Computed values

InGa3Tl4Se8 [P3m1, no. 156], +1% biaxial strain in the (0001) plane, other dimensions held by rev-vdW-DF2 → energy relative to the unstrained cell 1.232 meV/atom, mean in-plane stress, positive in tension 0.751 GPa
TiMnFe4 [F-43m, no. 216], +1.12% shear strain between [001] and [110] by SevenNet-0 (machine-learned potential) → energy relative to the unstrained cell 0.318 meV/atom, shear stress 0.736 GPa